Simulation summary

compound & case & functional & remark & highest filled level relative to the polar Pca21 phase's (aligned at the anions) [eV] & lowest empty level relative to the polar Pca21 phase's (aligned at the anions) [eV] \\
\hline
gallium and vanadium co-doped ZrO$_2$, antipolar orthorhombic phase (Pbca), at 3.12% and 3.12% of cation sites, respectively & fully relaxed Zr$_{30}$GaVO$_{64}$ supercell, one special quasi-random structure & HSE06 on r2SCAN+rVV10 geometries & not checked against measurements & -0.12 & -0.15 \\
aluminum and molybdenum co-doped HfO$_2$, antipolar orthorhombic phase (Pbca), at 12.5% and 6.25% of cation sites, respectively & fully relaxed Hf$_{26}$Al$_4$Mo$_2$O$_{64}$ supercell, one special quasi-random structure & HSE06 on r2SCAN+rVV10 geometries & not checked against measurements & 0.03 & 0.09 \\
tetragonal (P42/nmc) ZrO2 with La on 3.12% of the cation sites, Sc on 3.12% of the cation sites and compensating vacancies on 1.56% of the O sites & stress-free, one quasi-random Zr30LaScO63 cell & HSE06 on r2SCAN+rVV10 geometries & not checked against measurements & -0.08 & 0.63 \\
Sc/W co-substituted Hf$_{0.5}$Zr$_{0.5}$O$_2$ (monoclinic, P21/c) with cation fractions of 12.5% and 6.25%, respectively & fully relaxed Hf$_{13}$Zr$_{13}$Sc$_4$W$_2$O$_{64}$ supercell, one special quasi-random structure & HSE06 on r2SCAN+rVV10 geometries & not checked against measurements & 0.02 & 0.07 \\
barium and tungsten co-doped ZrO$_2$, antipolar orthorhombic phase (Pbca), at 6.25% and 6.25% of cation sites, respectively & fully relaxed Zr$_{28}$Ba$_2$W$_2$O$_{64}$ supercell, one special quasi-random structure & HSE06 on r2SCAN+rVV10 geometries & not checked against measurements & 0.27 & -0.20 \\
non-polar orthorhombic (Pbcn) HfO2 with N on 1.56% of the anion sites and F on 1.56% of the anion sites & Hf$_{32}$O$_{62}$NF cell at its equilibrium lattice parameters & HSE06 on r2SCAN+rVV10 geometries & not checked against measurements & 0.21 & 0.03 \\
antipolar orthorhombic (Pbca) Hf0.75Zr0.25O2 with Gd on 6.25% of the cation sites and compensating vacancies on 1.56% of the O sites & stress-free, one quasi-random Hf23Zr7Gd2O63 cell & HSE06 on r2SCAN+rVV10 geometries & not checked against measurements; 4f levels left out & -0.12 & 0.39 \\